isolated Co adatom on Al(111) whose top layer contains Pt at a fraction of 1/4 | PBEsol (remark: not checked against measurements; a lower route may have been missed; a lower site may have been missed; the adatom is metastable, as it's lower once it enters or rearranges the surface; it may sink or react before it hops; functionals disagree on its spin; the added element's arrangement is assumed) | barrier for exchange with a surface atom: 0.079 eV